oxygen-vacancy–fluorine complex near the interface of an amorphous ZrO2 film on amorphous SiO2, 0.3 Å into the a-ZrO2 from interface 1 by HISS (remark: one site in one model; the glass itself may hold the carrier; the same calculation in HSE06 missed its lab check) => transition level above valence band of amorphous ZrO2 (+1/0) 5.23 eV, transition level above valence band of amorphous ZrO2 (0/-1) 5.62 eV
oxygen-vacancy–hydrogen complex near the interface of an amorphous ZrO2 film on amorphous Al2O3, 0.1 Å into the a-Al2O3 from interface 1 by DFT (r2SCAN) (remark: one site in one model; a metastable level in HSE06; the passivant doesn't stay bonded at the defect; the defect moves or rebonds away from this site; a nearby site is lower; a lower state of another sort isn't counted; includes a wider rearrangement of the stack; the same calculation in HSE06 missed its lab check) => transition level above valence band of amorphous ZrO2 (+2/+1) 1.95 eV